## a-In-Ga-O (cation ratio In:Ga = 3:1), O atom (bonded to 3 In and 1 Ga at 1.90 to 2.32 Å), non-defective cell, melt-quench realization 3
LAK on r²SCAN geometries results
remark: such values missed their lab check; a learned potential made the glass
quadrupole coupling C_Q of ¹⁷O: -2.06 MHz

## amorphous phase of In-Ga-Zn-O with 4:1:1 cation stoichiometry, O atom (bonded to 3 In and 1 Ga; 2.83 Å from the defect) at an O vacancy (charge +2; the missing O was bonded to 3 In and 1 Zn; nearest metals In at 2.4 Å, In at 2.4 Å, In at 2.5 Å, Zn at 2.5 Å and Zn at 3.2 Å)
LAK on r²SCAN geometries results
remark: such values missed their lab check; a learned potential made the glass
quadrupole coupling C_Q of ¹⁷O: -2.62 MHz

## non-crystalline InGaZnO4, O atom (bonded to 3 Zn; to 4 Zn without the defect; 1.76 Å from the defect) at interstitial H (charge -1; as a hydroxyl; nearest metals Zn at 2.4 Å, Zn at 2.4 Å, Zn at 2.4 Å, Zn at 2.9 Å and Zn at 3.0 Å)
LAK on r²SCAN geometries results
remark: such values missed their lab check; a learned potential made the glass; metals trap two of the electrons, and in HSE06 such forms are almost never as stable as charge +1; includes a lasting rearrangement of the glass
quadrupole coupling C_Q of ¹⁷O: 3.44 MHz

## amorphous In-Ga-Zn oxide (In:Ga:Zn = 2:1:3), O atom (bonded to 1 Ga and 3 Zn at 1.86 to 2.14 Å), defect-free, quenched sample 1
HSE06 on r²SCAN geometries results
remark: such values missed their lab check; a learned potential made the glass
quadrupole coupling C_Q of ¹⁷O: -3.48 MHz

## non-crystalline In2O3, O atom (bonded to 4 In; 3.66 Å from the defect) at an O vacancy holding one H (charge +1; as H on metal; the missing O was bonded to 3 In; nearest metals In at 1.6 Å, In at 2.2 Å, In at 2.4 Å, In at 3.1 Å and In at 3.8 Å)
DFT (r2SCAN) results
remark: such values missed their lab check; a learned potential made the glass; includes a lasting rearrangement of the glass
quadrupole coupling C_Q of ¹⁷O: 3.14 MHz
field-gradient asymmetry η: 0.81

## a-Ga-Zn-O (cation ratio Ga:Zn = 2:1), O atom (bonded to 3 Ga; 2.65 Å from the defect) at an O vacancy holding one H (charge -1; as H on metal; the missing O was bonded to 3 Ga; nearest metals Ga at 1.9 Å, Ga at 1.9 Å, Ga at 2.3 Å, Zn at 3.2 Å and Ga at 3.3 Å)
DFT (r2SCAN) results
remark: such values missed their lab check; a learned potential made the glass; metals trap two of the electrons, and in HSE06 such forms are almost never as stable as charge +1
quadrupole coupling C_Q of ¹⁷O: 6.05 MHz
field-gradient asymmetry η: 0.13

## amorphous phase of In-Ga-Zn-O with 1:1:4 cation stoichiometry, O atom (bonded to 4 Zn; 3.12 Å from the defect) at interstitial H (charge -1; as H on metal; nearest metals Zn at 1.7 Å, Zn at 1.8 Å, Zn at 2.4 Å, Zn at 2.6 Å and Zn at 2.6 Å)
HSE06 on r²SCAN geometries results
remark: such values missed their lab check; a learned potential made the glass; usually not the lowest form at this charge
quadrupole coupling C_Q of ¹⁷O: -1.99 MHz

## a-In-Ga-O (cation ratio In:Ga = 1:1), O atom (bonded to 1 In and 2 Ga; 3.64 Å from the defect) at interstitial H (charge +1; as a hydroxyl; nearest metals In at 2.7 Å, In at 2.7 Å, In at 2.7 Å, Ga at 3.0 Å and In at 3.3 Å)
DFT (r2SCAN) results
remark: such values missed their lab check; a learned potential made the glass
quadrupole coupling C_Q of ¹⁷O: 5.45 MHz
field-gradient asymmetry η: 0.65

## amorphous phase of In-Ga-Zn-O with 1:1:2 cation stoichiometry, O atom (bonded to 1 Ga and 2 Zn at 1.81 to 1.96 Å), non-defective cell, melt-quench realization 2
HSE06 on r²SCAN geometries results
remark: such values missed their lab check; a learned potential made the glass
quadrupole coupling C_Q of ¹⁷O: 5.02 MHz

## amorphous In-Ga-Zn oxide (In:Ga:Zn = 2:1:1), O atom (bonded to 1 In, 1 Ga and 1 Zn at 1.81 to 2.04 Å), defect-free, quenched sample 5
HSE06 on r²SCAN geometries results
remark: such values missed their lab check; a learned potential made the glass
quadrupole coupling C_Q of ¹⁷O: 4.15 MHz

## amorphous phase of In-Ga-Zn-O with 1:3:2 cation stoichiometry, O atom (bonded to 1 In and 2 Ga; 3.38 Å from the defect) at interstitial H (charge +1; as a hydroxyl; nearest metals Ga at 2.5 Å, Zn at 2.7 Å, In at 2.8 Å, Ga at 3.4 Å and Ga at 3.4 Å)
LAK on r²SCAN geometries results
remark: such values missed their lab check; a learned potential made the glass
quadrupole coupling C_Q of ¹⁷O: 5.43 MHz

## amorphous phase of In-Ga-Zn-O with 5:1:6 cation stoichiometry, O atom (bonded to 1 In and 3 Zn; 3.93 Å from the defect) at interstitial H (charge -1; as H on metal; nearest metals Zn at 1.7 Å, Zn at 1.8 Å, Zn at 2.7 Å, Zn at 3.1 Å and Zn at 3.2 Å)
LAK on r²SCAN geometries results
remark: such values missed their lab check; a learned potential made the glass; usually not the lowest form at this charge
quadrupole coupling C_Q of ¹⁷O: -1.90 MHz

## amorphous In-Ga oxide (In:Ga = 1:5), O atom (bonded to 3 Ga; 2.62 Å from the defect) at an O vacancy holding two H (charge +2; as one H on metal and a hydroxyl; the missing O was bonded to 1 In and 3 Ga; nearest metals Ga at 1.9 Å, Ga at 2.2 Å, Ga at 2.3 Å, In at 2.5 Å and Ga at 3.6 Å)
DFT (r2SCAN) results
remark: such values missed their lab check; a learned potential made the glass
quadrupole coupling C_Q of ¹⁷O: 6.18 MHz
field-gradient asymmetry η: 0.41

## amorphous In-Zn oxide (In:Zn = 1:3), O atom (bonded to 1 In and 3 Zn at 1.96 to 2.43 Å), defect-free, quenched sample 3
LAK on r²SCAN geometries results
remark: such values missed their lab check; a learned potential made the glass; the sign means little, as η is near 1
quadrupole coupling C_Q of ¹⁷O: -3.23 MHz

## amorphous phase of In-Ga-Zn-O with 3:1:1 cation stoichiometry, O atom (bonded to 4 In; 2.92 Å from the defect) at interstitial H (charge +1; as a hydroxyl; nearest metals In at 2.6 Å, In at 2.6 Å, In at 2.8 Å, In at 2.9 Å and In at 3.1 Å)
LAK on r²SCAN geometries results
remark: such values missed their lab check; a learned potential made the glass
quadrupole coupling C_Q of ¹⁷O: 0.90 MHz

## amorphous phase of In-Ga-Zn-O with 1:2:1 cation stoichiometry, O atom (bonded to 3 Ga; 2.88 Å from the defect) at an O vacancy (charge +2; the missing O was bonded to 1 In and 2 Ga; nearest metals In at 1.8 Å, Ga at 2.1 Å, Ga at 2.9 Å, Zn at 3.2 Å and Ga at 3.3 Å)
DFT (r2SCAN) results
remark: such values missed their lab check; a learned potential made the glass
quadrupole coupling C_Q of ¹⁷O: 3.39 MHz
field-gradient asymmetry η: 0.84